We ran LAK ΔSCF on r2SCAN geometries on an In atom (neighbours O at 2.16, 2.19, 2.20, 2.21 and 2.24 Å; H at 1.89 Å; nearest metal Ga at 3.09 Å; 1.89 Å from the defect) at interstitial H (charge -1; as H on metal; nearest metals In at 1.9 Å, In at 2.0 Å, Ga at 2.7 Å, Ga at 2.8 Å and Zn at 3.0 Å) in amorphous InGaZnO$_4$ generated with a cooling rate of 3 K/ps (remark: not checked against measurements; a learned potential made the glass; usually not the lowest form at this charge; without the cell's charged background, about 0.2 eV higher per unit of positive charge) and found that its E$_B$(In 3d) − ⟨E$_B$(In 3d, defect-free film)⟩ is -0.22 eV.
When Va$_{\mathrm{In}}$–Va$_{\mathrm{O}}$ in c-indium(III) oxide (charge -1, on the In site with 6 O at 2.13 to 2.23 Å, atom: In with 6 O at 2.07 to 2.28 Å, 3.3 Å from the defect) is calculated with PBEsol ΔSCF on r2SCAN geometries (remark: such values missed their lab check, which had only other elements), the indium 3d core-electron binding energy minus its value at the same site in the defect-free lattice is -0.75 eV and the In 3d binding energy minus its site-averaged value in the defect-free lattice is -0.79 eV.
We ran HSE06 ΔSCF on r2SCAN geometries on an In atom (neighbours O at 2.03, 2.15, 2.23 and 2.23 Å; H at 1.79 Å; nearest metal Zn at 2.87 Å; 1.79 Å from the defect) at an O vacancy holding one H (charge -1; as H on metal; the missing O was bonded to 4 In; nearest metals In at 1.9 Å, In at 2.2 Å, In at 2.3 Å, In at 2.7 Å and Zn at 2.9 Å) in amorphous In-Zn oxide (In:Zn = 1:2) (remark: not checked against measurements; a learned potential made the glass; it may ionize in a larger cell; metals trap two of the electrons, and in HSE06 such forms are almost never as stable as charge +1; without the cell's charged background, about 0.2 eV higher per unit of positive charge) and found that its E$_B$(In 3d) − ⟨E$_B$(In 3d, defect-free film)⟩ is -0.05 eV.